Calculated properties

According to r2SCAN, AgAuZn2 [Cm] has a mean imaginary part of the interband dielectric function from 800 to 2500 nm of 28.